First-principles data

We ran LDA on r2SCAN+rVV10 geometries on a short-circuited Mo(110)/Hf0.5Zr0.5O2(001)/Mo(110) capacitor with a polar Pca2_1 film (8 cation planes thick, ordered alloy, bcc Mo strained to fit the film, abrupt single-domain model, polarization counted from cubic fluorite, with 1 O removed for each outermost cation at its top interface) (remark: not checked against measurements; such voltages were far off in lab checks, mostly with the wrong sign) and found that its built-in voltage (top electron barrier minus bottom, at zero displacement field) is -0.55 V.
We ran RPBE on r2SCAN+rVV10 geometries on a short-circuited Ru(0001)/Hf0.5Zr0.5O2(111)/Ru(0001) capacitor with a polar Pca2_1 film (6 cation planes thick, ordered alloy, hcp Ru strained to fit the film, abrupt single-domain model, polarization counted from cubic fluorite, with 1 O removed for each outermost cation at its top interface) (remark: not checked against measurements; such voltages were far off in lab checks, mostly with the wrong sign) and found that its built-in voltage (top electron barrier minus bottom, at zero displacement field) is -0.30 V.